First-principles data

We ran DFT (r2SCAN) on a neutral Pt-on-Sb antisite in Pt$_{5}$SrSb (P-1, #2) (42-atom supercell) and found that its average displacement of first-nearest-neighbor atoms away from the defect site is 0.042 Å and its maximum host-atom displacement is 0.085 Å.

When a neutral vacant Si site (site 10 of 13) in Ge$_{2}$Si$_{13}$C (Cm, #8) (32-atom supercell) is calculated with DFT (PBEsol) (remark: doubtful: a label or description may not fit the structure that was computed), the average displacement of first-nearest-neighbor atoms away from the defect site is -0.565 Å.

We ran DFT (r2SCAN) on a neutral Al-on-Sb antisite (site 2 of 3) in AlGa$_{6}$AsSb$_{6}$ (Imm2, #44) (28-atom supercell) and found that its average displacement of first-nearest-neighbor atoms away from the defect site is -0.112 Å and its maximum host-atom displacement is 0.161 Å.

When a neutral Zr-on-Hf antisite in ordered Hf$_{0.25}$Zr$_{0.75}$O$_{2}$ (I-42m, #121) (48-atom supercell) is calculated with DFT (r2SCAN), the average displacement of first-nearest-neighbor atoms away from the defect site is 0.025 Å and the maximum host-atom displacement is 0.025 Å.

We ran DFT (r2SCAN) on a neutral vacant O site (next to 1 Ru) in Ru$_{2}$Ba$_{3}$LiO$_{9}$ (P-3m1, #164) (30-atom supercell) and found that its average displacement of first-nearest-neighbor atoms away from the defect site is 0.165 Å and its maximum host-atom displacement is 0.312 Å.

When a neutral vacant Ga site in GaCoMo (I4mm, #107) (27-atom supercell) is calculated with DFT (PBEsol), the average displacement of first-nearest-neighbor atoms away from the defect site is -0.031 Å and the maximum host-atom displacement is 0.089 Å.

We ran DFT (r2SCAN) on a neutral P-on-Al antisite (3-fold site) in Al$_{2}$B$_{2}$P$_{3}$Sb (R3m, #160) (32-atom supercell) and found that its average displacement of first-nearest-neighbor atoms away from the defect site is 0.008 Å and its maximum host-atom displacement is 0.104 Å.

We ran DFT (r2SCAN) on a neutral vacant Cs site (site 2 of 2) in ordered Cs$_{0.6}$Li$_{0.4}$Br (Imm2, #44) (30-atom supercell) and found that its average displacement of first-nearest-neighbor atoms away from the defect site is 0.127 Å and its maximum host-atom displacement is 0.273 Å.

When a neutral vacant Si site (site 2 of 3) in Ti$_{2}$NbSi$_{3}$C$_{6}$ (P3m1, #156) (48-atom supercell) is calculated with DFT (r2SCAN), the average displacement of first-nearest-neighbor atoms away from the defect site is 0.225 Å and the maximum host-atom displacement is 0.239 Å.

When a neutral Sb-on-In antisite in Al$_{3}$GaIn$_{2}$Sb$_{6}$ (P-4m2, #115) (24-atom supercell) is calculated with DFT (r2SCAN), the average displacement of first-nearest-neighbor atoms away from the defect site is 0.145 Å and the maximum host-atom displacement is 0.151 Å.

We ran DFT (r2SCAN) on a neutral vacant In site (site 3 of 3) in Al$_{3}$GaIn$_{3}$N$_{7}$ (R3m, #160) (42-atom supercell) and found that its average displacement of first-nearest-neighbor atoms away from the defect site is 0.044 Å and its maximum host-atom displacement is 0.181 Å.

When a neutral Zr-on-Mo antisite (6-fold site) in MoZrN$_{2}$ (P31m, #157) (36-atom supercell) is calculated with DFT (r2SCAN), the average displacement of first-nearest-neighbor atoms away from the defect site is 0.066 Å and the maximum host-atom displacement is 0.078 Å.

When a neutral vacant Al site (site 2 of 6) in Al$_{6}$NiRu$_{3}$ (Amm2, #38) (30-atom supercell) is calculated with DFT (r2SCAN), the average displacement of first-nearest-neighbor atoms away from the defect site is -0.046 Å and the maximum host-atom displacement is 0.166 Å.

When a neutral Zn-on-Ge antisite in Cu9Zn2Ge (P4/mmm) (48-atom cell) is calculated with DFT (r2SCAN), the average displacement of first-nearest-neighbor atoms away from the defect site is -0.003 Å and the maximum host-atom displacement is 0.030 Å.

When a neutral vacant Y site in YB$_{2}$C$_{2}$ (P4/mbm, #127) (40-atom supercell) is calculated with DFT (r2SCAN), the average displacement of first-nearest-neighbor atoms away from the defect site is 0.005 Å and the maximum host-atom displacement is 0.082 Å.

When a neutral vacant Ga site in GaInNAs (Pmm2, #25) (32-atom supercell) is calculated with DFT (r2SCAN) (remark: doubtful: a label or description may not fit the structure that was computed), the average displacement of first-nearest-neighbor atoms away from the defect site is 0.484 Å.